{"formula": "YScGeO5(11-2) surface", "sg": "No. 15", "case": "O termination above O and O, from the bulk band edges", "xc": "HSE06", "electron affinity [eV]": 2.19}
{"formula": "monoclinic ZrO2", "sg": "P21/c", "case": "As on Zr's site", "xc": "HSE06", "transition level above valence band (+1/-1) [eV]": 2.33, "transition level below conduction band (+1/-1) [eV]": 2.92}
{"formula": "NaCuZrS3", "sg": "No. 63", "case": "missing Zr atom (v_Zr)", "xc": "r2SCAN with HSE06 band edges", "transition level above valence band (-3/-4) [eV]": 0.76, "transition level below conduction band (-3/-4) [eV]": 0.65}
{"formula": "RbEr2Cu3S5(010) surface", "sg": "No. 63", "case": "RbS2 termination above 2 Cu, from the bulk band edges", "xc": "HSE06", "remark": "4f levels left out", "electron affinity [eV]": 2.43}
{"formula": "Zr3O3N2", "sg": "No. 8", "case": "F atom occupying an O lattice site (F_O), site 2a at 0.9 0 0.55", "xc": "HSE06", "transition level above valence band (+1/0) [eV]": 3.84, "transition level below conduction band (+1/0) [eV]": 0.04}
{"formula": "Cu2O", "sg": "No. 224", "case": "vacancy–Mg complex (v_O–Mg_Cu)", "xc": "HSE06", "remark": "Mg_Cu–v_O(0) has rearranged away from the named sites", "binding energy (positive if they attract) (between neutral defects) [eV]": 0.37}
{"formula": "Hg4BeSe5", "sg": "No. 82", "case": "Se-on-Hg antisite (Se_Hg)", "xc": "r2SCAN+rVV10 with HSE06 band edges", "remark": "further charges may be stable", "zero phonon line (electron capture at charge +1) [eV]": 0.43, "relaxation energy (electron capture at charge +1) [eV]": 0.49, "mean phonon energy (electron capture at charge +1) [meV]": 19, "lower bound on the Huang Rhys factor (electron capture at charge +1)": 25.7, "classical barrier to nonradiative capture (electron capture at charge +1) [eV]": 0.00}
{"formula": "Ti3Si0.25As0.75", "sg": "No. 86", "case": "configurationally random alloy", "xc": "r2SCAN", "mixing energy [meV/atom]": -3.1, "interaction parameter [eV per shared site]": -0.066, "net spin moment [μB/atom]": 0.00, "density [g/cm³]": 5.24, "volume above Vegard's law [%]": -0.1}
{"formula": "K3AlAs2", "sg": "P-1", "case": "interstitial K, in the growth that favours it most", "xc": "r2SCAN+rVV10 with HSE06 band edges", "formation energy with Fermi level in mid gap [eV]": 0.35}
{"formula": "LaBiO4", "sg": "No. 15", "case": "La-on-Bi antisite (La_Bi)", "xc": "r2SCAN with HSE06 band edges", "transition level above valence band (+2/+1) [eV]": 1.05, "transition level below conduction band (+2/+1) [eV]": 1.40}
{"formula": "Al4SbAs3", "sg": "P-43m", "case": "O on As's site, in the growth that favours it most", "xc": "r2SCAN+rVV10 with HSE06 band edges", "formation energy with Fermi level in mid gap [eV]": 2.67}
{"formula": "TiCuIn(001) surface", "sg": "No. 63", "case": "TiCuIn termination above TiCuIn", "xc": "r2SCAN", "moment within spheres of topmost atoms (Ti) [μB]": 0.99}
{"formula": "BaZrO3", "sg": "No. 140", "case": "Zr-on-Ba antisite (Zr_Ba)", "xc": "HSE06", "remark": "further charges may be stable", "transition level above valence band (+2/+1) [eV]": 3.99, "transition level below conduction band (+2/+1) [eV]": 0.71}
{"formula": "Sr2ZnBiP", "sg": "No. 11", "case": "La atom occupying a Sr lattice site (La_Sr), site 2e at 0.23 0.25 0.97, in the growth that favours it most", "xc": "r2SCAN+rVV10 with HSE06 band edges", "formation energy with Fermi level in mid gap [eV]": 0.65}
{"formula": "In0.625Ga0.375Se", "sg": "P63/mmc", "case": "random alloy", "xc": "HSE06", "calculated band gap [eV]": 1.40}
{"formula": "La5Gd3O12", "sg": "P1", "case": "(010) surface, ending in GdO3 over La, from the bulk band edges", "xc": "HSE06", "electron affinity [eV]": 0.11}
{"formula": "Ni4B3", "sg": "C2/c", "case": "(11-1) surface, ending in Ni over 2 Ni", "xc": "r2SCAN", "surface energy [J/m²]": 2.13}
{"formula": "fergusonite LuNbO4", "case": "missing Lu atom (v_Lu)", "xc": "r2SCAN with HSE06 band edges", "remark": "further charges may be stable", "unpaired electrons (charge +2)": 1, "unpaired electrons (charge +1)": 2, "unpaired electrons (charge 0)": 1, "unpaired electrons (charge -1)": 0.00, "unpaired electrons (charge -3)": 0.00}
{"formula": "PaHICl", "sg": "No. 160", "xc": "r2SCAN+rVV10", "layer thickness between outermost nuclei [Å]": 4.11, "layer strain when freed [%]": 0.0, "layer spacing in the crystal [Å]": 7.30, "shortest contact between layers [Å]": 3.91}
{"formula": "NdPS", "sg": "No. 62", "case": "As atom occupying a S lattice site (As_S), site 4c at 0.48 0.25 0.69", "xc": "HSE06", "remark": "4f levels left out", "transition level above valence band (+1/0) [eV]": 0.26, "transition level below conduction band (+1/0) [eV]": 0.50, "transition level above valence band (0/-1) [eV]": 0.49, "transition level below conduction band (0/-1) [eV]": 0.27}
{"formula": "Li3NbO4", "sg": "I-43m", "case": "N on O's site, site 8c at 0.11 0.11 0.11", "xc": "r2SCAN with HSE06 band edges", "remark": "further charges may be stable", "emission width at 300 K (electron capture at charge 0) [eV]": 0.70}
{"formula": "CaSi2B2O8", "sg": "Pnma", "case": "neutral O vacancy, site 4c at 0.49 0.25 0.84, O-rich", "xc": "r2SCAN", "formation energy [eV]": 5.69}
{"formula": "ZnTe", "sg": "No. 216", "case": "H–N complex (H_i–N_Te)", "xc": "r2SCAN", "remark": "the host may rearrange around N_Te–H_i(-2)", "metastable transition level above valence band (-1/-2) [eV]": 1.38}
{"formula": "Ag2CO3", "sg": "P21/m", "case": "Er on Ag's site, in equilibrium with the phases into which the crystal would decompose", "xc": "r2SCAN with HSE06 band edges", "remark": "further charges may be stable", "formation energy with Fermi level in mid gap [eV]": 3.27}